Calculated properties

| Compound | Symmetry | Case | Theory | Surface energy σ [J m-2] |
|---|---|---|---|---|
| La4Y4Sc | I4/mmm | (001) surface, 7.6 Å film | r2SCAN meta-GGA | 0.89 |
| Cd3ZnSTe3 | R3m | (11-20) surface, 4.4 Å film | DFT (PBEsol) | 0.23 |